Calculated properties

- ordered In0.75Ga0.25Se in P-6m2, S replacing Se (S(Se)) (site 1 of 4), 1 in every 24 substituted: HSE06+D3(BJ) (remark: doubtful: it includes the strain energy of another functional's geometry) substitution energy -0.15 eV
- Fe13Ge3 in Pm-3m, Ag substituting for Fe (site 2 of 4), 1 in 26: r2SCAN substitution energy 2.09 eV
- spinel magnesium orthogermanate, Pb replacing Ge (Pb(Ge)), 1 in every 8 substituted: LDA (remark: doubtful: it includes the strain energy of another functional's geometry) substitution energy 3.32 eV
- Al3P2Sb in I-4m2, Hg replacing Al (Hg(Al)) (next to 2 P and 2 Sb), 1 in every 15 substituted: HSE06 (remark: doubtful: it includes the strain energy of another functional's geometry) substitution energy 1.61 eV
- CsKZnSn in P2_1/m, Ge replacing Sn (Ge(Sn)), 1 in every 8 substituted: HSE06 substitution energy 0.31 eV
- ZrSe2 in P63/mmc, P substituting for Se (site 2 of 2), 1 in 24: LDA (remark: doubtful: it includes the strain energy of another functional's geometry) substitution energy 1.38 eV
- ScTiCo2 in P4/mmm, Nb replacing Sc (Nb(Sc)), 1 in every 8 substituted: BEEF-vdW (remark: doubtful: it includes the strain energy of another functional's geometry) substitution energy 0.93 eV
- A15 Ta3Au, Cr replacing Au (Cr(Au)), 1 in every 8 substituted: PET-OMat-S (machine-learned potential) substitution energy 0.04 eV
- SnGeSi10 in P3m1, Al substituting for Si (site 9 of 10), 1 in 40: HSE06 (remark: doubtful) substitution energy 0.48 eV
- K2BaThS4 in P2/m, Cl replacing S (Cl(S)) (next to 2 Ba, 3 K and 1 Th), 1 in every 16 substituted: r2SCAN substitution energy 0.32 eV
- Hf4C2SbAs in P-6m2, Ti replacing Hf (Ti(Hf)) (site 1 of 2), 1 in every 16 substituted: SevenNet-0 (machine-learned potential) substitution energy 0.17 eV
- WAlO4 in Cmmm, La replacing W (La(W)), 1 in every 4 substituted: r2SCAN+rVV10+SOC substitution energy -2.08 eV
- Sc2SbBi in P6_3/mmc, Cd replacing Sc (Cd(Sc)), 1 in every 16 substituted: PET-OMat-S (machine-learned potential) substitution energy 2.28 eV
- Rb3KAu2Sb2 in Pm, Cs substituting for Rb (site 1 of 3), 1 in 12: r2SCAN+SOC (remark: doubtful: it includes the strain energy of another functional's geometry) substitution energy -0.04 eV
- L12 Pt3In in Pm-3m, Au replacing In (Au(In)), 1 in every 8 substituted: r2SCAN+rVV10 substitution energy 2.29 eV
- Zr4PN2 in Cmcm, O replacing N (O(N)), 1 in every 8 substituted: LDA (remark: doubtful: it includes the strain energy of another functional's geometry) substitution energy -1.54 eV
- L12 Fe3Ga in Pm-3m, Mo replacing Ga (Mo(Ga)), 1 in every 8 substituted: r2SCAN (remark: doubtful) substitution energy 2.41 eV
- In4NAs3 in P2_1, Pb replacing In (Pb(In)) (site 2 of 4), 1 in every 16 substituted: PET-MAD-S 1.6 (machine-learned potential) substitution energy 0.28 eV
- NiSi in Pmmn, Mn substituting for Si, 1 in 16: r2SCAN substitution energy 0.39 eV
- 211 MAX phase Nb2AlC, La replacing Nb (La(Nb)), 1 in every 16 substituted: PBEsol substitution energy 3.04 eV
- La2Zn2AsSbO2 in P4mm, In substituting for Zn, 1 in 8: PET-OMAD-S (machine-learned potential) substitution energy 0.79 eV
- Ca2B2SiO7 in P-42_1m, S replacing O (S(O)) (next to 2 B), 1 in every 28 substituted: r2SCAN substitution energy 6.47 eV
- Ca4Ni in R-3m, Co substituting for Ni, 1 in 7: BEEF-vdW (remark: doubtful: it includes the strain energy of another functional's geometry) substitution energy 0.99 eV
- Mn2CoGa in F-43m, Pt replacing Co (Pt(Co)), 1 in every 8 substituted: r2SCAN+rVV10 substitution energy -1.33 eV